Computed values

gas-phase reaction SrCp2 + NH3 → SrCp(NH2) + CpH by transition-state theory on PBE0-D3(BJ)//ωB97M-V (remark: not checked against measurements; the saddle lies below the separated products; the barrier from the reactants' complex may be much higher) -> log10 of the pseudo-first-order rate constant in s⁻¹ at 100 Pa of co-reactant and 200 °C -9.0, log10 of the pseudo-first-order rate constant in s⁻¹ at 100 Pa of co-reactant and 300 °C -6.0, log10 of the pseudo-first-order rate constant in s⁻¹ at 100 Pa of co-reactant and 400 °C -3.9
the gas-phase reaction MoCl4(thf)2 + SiH4 → MoHCl3(thf)2 + SiH3Cl, thf: tetrahydrofuran by transition-state theory on ωB97M(2)//PBE0-D3(BJ) (remark: not checked against measurements; oxidative addition wasn't searched) -> log10 of the pseudo-first-order rate constant in s⁻¹ at 100 Pa of co-reactant and 200 °C -6.9, log10 of the pseudo-first-order rate constant in s⁻¹ at 100 Pa of co-reactant and 300 °C -5.2, log10 of the pseudo-first-order rate constant in s⁻¹ at 100 Pa of co-reactant and 400 °C -4.1
gas-phase reaction W(NtBu)2(NMe2)2 + HF → W(NtBu)2F(NMe2) + HNMe2 by transition-state theory on PBE0-D3(BJ) (remark: not checked against measurements; the reactants first form a complex; the barrier from the reactants' complex may be much higher) -> log10 of the pseudo-first-order rate constant in s⁻¹ at 100 Pa of co-reactant and 200 °C 4.5, log10 of the pseudo-first-order rate constant in s⁻¹ at 100 Pa of co-reactant and 300 °C 4.0, log10 of the pseudo-first-order rate constant in s⁻¹ at 100 Pa of co-reactant and 400 °C 3.7
gas-phase reaction RuCp2 + H2 → RuCpH + CpH by transition-state theory on r2SCAN-D4//PBE0-D3(BJ) (remark: not checked against measurements; the saddle lies below the separated products; oxidative addition wasn't searched) -> log10 of the pseudo-first-order rate constant in s⁻¹ at 100 Pa of co-reactant and 200 °C -27.6, log10 of the pseudo-first-order rate constant in s⁻¹ at 100 Pa of co-reactant and 300 °C -20.8, log10 of the pseudo-first-order rate constant in s⁻¹ at 100 Pa of co-reactant and 400 °C -16.1
the gas-phase reaction Ta(NtBu)(NEtMe)3 + H2O → Ta(NtBu)(NEtMe)2(OH) + HNEtMe by transition-state theory on r2SCAN-D4//PBE0-D3(BJ) (remark: not checked against measurements; the reactants first form a complex; the barrier from the reactants' complex may be much higher) -> log10 of the pseudo-first-order rate constant in s⁻¹ at 100 Pa of co-reactant and 200 °C 3.3, log10 of the pseudo-first-order rate constant in s⁻¹ at 100 Pa of co-reactant and 300 °C 3.0, log10 of the pseudo-first-order rate constant in s⁻¹ at 100 Pa of co-reactant and 400 °C 2.8
gas-phase reaction Co(MeCp)(C2H4)2 + NH3 → Co(NH2)(C2H4)2 + MeCpH by transition-state theory on PBE0-D3(BJ) (remark: not checked against measurements; the products need a change of spin; the barrier from the reactants' complex may be much higher) -> log10 of the pseudo-first-order rate constant in s⁻¹ at 100 Pa of co-reactant and 200 °C -14.7, log10 of the pseudo-first-order rate constant in s⁻¹ at 100 Pa of co-reactant and 300 °C -11.5, log10 of the pseudo-first-order rate constant in s⁻¹ at 100 Pa of co-reactant and 400 °C -9.2
gas-phase reaction RuCp(allyl)(CO) + NH3 → RuCp(NH2)(CO) + propene by transition-state theory on r2SCAN-D4//PBE0-D3(BJ) (remark: not checked against measurements; the saddle lies below the separated products; the barrier from the reactants' complex may be much higher) -> log10 of the pseudo-first-order rate constant in s⁻¹ at 100 Pa of co-reactant and 200 °C -6.3, log10 of the pseudo-first-order rate constant in s⁻¹ at 100 Pa of co-reactant and 300 °C -4.8, log10 of the pseudo-first-order rate constant in s⁻¹ at 100 Pa of co-reactant and 400 °C -3.7
gas-phase reaction WOCl4 + HF → WOFCl3 + HCl by transition-state theory on r2SCAN-D4//PBE0-D3(BJ) (remark: not checked against measurements; the barrier from the reactants' complex may be much higher) -> log10 of the pseudo-first-order rate constant in s⁻¹ at 100 Pa of co-reactant and 200 °C 1.4, log10 of the pseudo-first-order rate constant in s⁻¹ at 100 Pa of co-reactant and 300 °C 1.6, log10 of the pseudo-first-order rate constant in s⁻¹ at 100 Pa of co-reactant and 400 °C 1.8
gas-phase reaction BiMe3 + HF → BiMe2F + CH4 by transition-state theory on PBE0-D3(BJ) (remark: not checked against measurements; the barrier from the reactants' complex may be much higher) -> log10 of the pseudo-first-order rate constant in s⁻¹ at 100 Pa of co-reactant and 200 °C -6.9, log10 of the pseudo-first-order rate constant in s⁻¹ at 100 Pa of co-reactant and 300 °C -5.1, log10 of the pseudo-first-order rate constant in s⁻¹ at 100 Pa of co-reactant and 400 °C -3.8
gas-phase reaction Ti(NEt2)4 + NH3 → Ti(NH2)(NEt2)3 + HNEt2 by transition-state theory on ωB97M(2)//PBE0-D3(BJ) (remark: not checked against measurements; the barrier from the reactants' complex may be much higher) -> log10 of the pseudo-first-order rate constant in s⁻¹ at 100 Pa of co-reactant and 200 °C -5.9, log10 of the pseudo-first-order rate constant in s⁻¹ at 100 Pa of co-reactant and 300 °C -4.6, log10 of the pseudo-first-order rate constant in s⁻¹ at 100 Pa of co-reactant and 400 °C -3.6
gas-phase reaction Zn(OMe)2 + H2S → Zn(OMe)(SH) + MeOH by transition-state theory on ωB97M(2)//PBE0-D3(BJ) (remark: not checked against measurements; the reactants first form a complex; the barrier from the reactants' complex may be much higher) -> log10 of the pseudo-first-order rate constant in s⁻¹ at 100 Pa of co-reactant and 200 °C 4.5, log10 of the pseudo-first-order rate constant in s⁻¹ at 100 Pa of co-reactant and 300 °C 4.2, log10 of the pseudo-first-order rate constant in s⁻¹ at 100 Pa of co-reactant and 400 °C 4.0
gas-phase reaction In(OiPr)3 + NH3 → In(NH2)(OiPr)2 + iPrOH by transition-state theory on ωB97M-V//PBE0-D3(BJ) (remark: not checked against measurements; the saddle lies below the separated products; the reactants first form a complex; the barrier from the reactants' complex may be much higher) -> log10 of the pseudo-first-order rate constant in s⁻¹ at 100 Pa of co-reactant and 200 °C 6.3, log10 of the pseudo-first-order rate constant in s⁻¹ at 100 Pa of co-reactant and 300 °C 5.7, log10 of the pseudo-first-order rate constant in s⁻¹ at 100 Pa of co-reactant and 400 °C 5.2
gas-phase reaction In(OMe)3 + NH3 → In(NH2)(OMe)2 + MeOH by transition-state theory on r2SCAN-D4//PBE0-D3(BJ) (remark: not checked against measurements; the saddle lies below the separated products; the reactants first form a complex; the barrier from the reactants' complex may be much higher) -> log10 of the pseudo-first-order rate constant in s⁻¹ at 100 Pa of co-reactant and 200 °C 6.5, log10 of the pseudo-first-order rate constant in s⁻¹ at 100 Pa of co-reactant and 300 °C 6.8, log10 of the pseudo-first-order rate constant in s⁻¹ at 100 Pa of co-reactant and 400 °C 6.3
gas-phase reaction HfEt4 + H2S → HfEt3(SH) + C2H6 by transition-state theory on PBE0-D3(BJ) (remark: not checked against measurements; the barrier from the reactants' complex may be much higher) -> log10 of the pseudo-first-order rate constant in s⁻¹ at 100 Pa of co-reactant and 200 °C 1.4, log10 of the pseudo-first-order rate constant in s⁻¹ at 100 Pa of co-reactant and 300 °C 1.5, log10 of the pseudo-first-order rate constant in s⁻¹ at 100 Pa of co-reactant and 400 °C 1.5
gas-phase reaction SiMe3(NC4H8) + NH3 → SiMe3(NH2) + pyrrolidine, NC4H8: pyrrolidino by transition-state theory on ωB97M-V//PBE0-D3(BJ) (remark: not checked against measurements; the barrier from the reactants' complex may be much higher) -> log10 of the pseudo-first-order rate constant in s⁻¹ at 100 Pa of co-reactant and 200 °C -13.2, log10 of the pseudo-first-order rate constant in s⁻¹ at 100 Pa of co-reactant and 300 °C -10.5, log10 of the pseudo-first-order rate constant in s⁻¹ at 100 Pa of co-reactant and 400 °C -8.6
the gas-phase reaction W(NtBu)2(NMe2)2 + NH3 → W(NtBu)2(NH2)(NMe2) + HNMe2 by transition-state theory on ωB97M(2)//PBE0-D3(BJ) (remark: not checked against measurements; the barrier from the reactants' complex may be much higher) -> log10 of the pseudo-first-order rate constant in s⁻¹ at 100 Pa of co-reactant and 200 °C -4.1, log10 of the pseudo-first-order rate constant in s⁻¹ at 100 Pa of co-reactant and 300 °C -3.1, log10 of the pseudo-first-order rate constant in s⁻¹ at 100 Pa of co-reactant and 400 °C -2.4
gas-phase reaction Ir(MeCp)(C2H4)2 + NH3 → Ir(NH2)(C2H4)2 + MeCpH by transition-state theory on r2SCAN-D4//PBE0-D3(BJ) (remark: not checked against measurements; the saddle lies below the separated products; the barrier from the reactants' complex may be much higher) -> log10 of the pseudo-first-order rate constant in s⁻¹ at 100 Pa of co-reactant and 200 °C -13.2, log10 of the pseudo-first-order rate constant in s⁻¹ at 100 Pa of co-reactant and 300 °C -10.2, log10 of the pseudo-first-order rate constant in s⁻¹ at 100 Pa of co-reactant and 400 °C -8.4
gas-phase reaction SiMe(NMe2)3 + HF → SiF(NMe2)3 + CH4 by transition-state theory on CCSD(T)//PBE0-D3(BJ) (remark: not checked against measurements; the barrier from the reactants' complex may be much higher) -> log10 of the pseudo-first-order rate constant in s⁻¹ at 100 Pa of co-reactant and 200 °C -15.8, log10 of the pseudo-first-order rate constant in s⁻¹ at 100 Pa of co-reactant and 300 °C -12.7, log10 of the pseudo-first-order rate constant in s⁻¹ at 100 Pa of co-reactant and 400 °C -10.5
gas-phase reaction InH3 + HF → InH2F + H2 by transition-state theory on PBE0-D3(BJ) (remark: not checked against measurements; the barrier from the reactants' complex may be much higher) -> log10 of the pseudo-first-order rate constant in s⁻¹ at 100 Pa of co-reactant and 200 °C 3.0, log10 of the pseudo-first-order rate constant in s⁻¹ at 100 Pa of co-reactant and 300 °C 3.1, log10 of the pseudo-first-order rate constant in s⁻¹ at 100 Pa of co-reactant and 400 °C 3.3
gas-phase reaction WCp2H2 + H2O → WCpH2(OH) + CpH by transition-state theory on r2SCAN-D4//PBE0-D3(BJ) (remark: not checked against measurements; the barrier from the reactants' complex may be much higher) -> log10 of the pseudo-first-order rate constant in s⁻¹ at 100 Pa of co-reactant and 200 °C -13.2, log10 of the pseudo-first-order rate constant in s⁻¹ at 100 Pa of co-reactant and 300 °C -10.4, log10 of the pseudo-first-order rate constant in s⁻¹ at 100 Pa of co-reactant and 400 °C -8.5
the gas-phase reaction PBr3 + NH3 → PBr2(NH2) + HBr by transition-state theory on ωB97M-V//PBE0-D3(BJ) (remark: not checked against measurements; the barrier from the reactants' complex may be much higher) -> log10 of the pseudo-first-order rate constant in s⁻¹ at 100 Pa of co-reactant and 200 °C -0.5, log10 of the pseudo-first-order rate constant in s⁻¹ at 100 Pa of co-reactant and 300 °C 0.0, log10 of the pseudo-first-order rate constant in s⁻¹ at 100 Pa of co-reactant and 400 °C 0.4
gas-phase reaction Si(nPr)(OMe)3 + NH3 → Si(NH2)(OMe)3 + C3H8 by transition-state theory on CCSD(T)//PBE0-D3(BJ) (remark: not checked against measurements; the barrier from the reactants' complex may be much higher) -> log10 of the pseudo-first-order rate constant in s⁻¹ at 100 Pa of co-reactant and 200 °C -23.1, log10 of the pseudo-first-order rate constant in s⁻¹ at 100 Pa of co-reactant and 300 °C -18.8, log10 of the pseudo-first-order rate constant in s⁻¹ at 100 Pa of co-reactant and 400 °C -15.7
gas-phase reaction LaEt3 + NH3 → LaEt2(NH2) + C2H6 by transition-state theory on ωB97M-V//PBE0-D3(BJ) (remark: not checked against measurements; the reactants first form a complex; the barrier from the reactants' complex may be much higher) -> log10 of the pseudo-first-order rate constant in s⁻¹ at 100 Pa of co-reactant and 200 °C 5.9, log10 of the pseudo-first-order rate constant in s⁻¹ at 100 Pa of co-reactant and 300 °C 5.4, log10 of the pseudo-first-order rate constant in s⁻¹ at 100 Pa of co-reactant and 400 °C 5.2
gas-phase reaction Ir(dmap)3 + H2O → Ir(OH)(dmap)2 + Hdmap, dmap: 1-dimethylamino-2-propoxo by transition-state theory on PBE0-D3(BJ) (remark: not checked against measurements; the saddle lies below the separated products; the barrier from the reactants' complex may be much higher) -> log10 of the pseudo-first-order rate constant in s⁻¹ at 100 Pa of co-reactant and 200 °C 2.8, log10 of the pseudo-first-order rate constant in s⁻¹ at 100 Pa of co-reactant and 300 °C 2.8, log10 of the pseudo-first-order rate constant in s⁻¹ at 100 Pa of co-reactant and 400 °C 2.7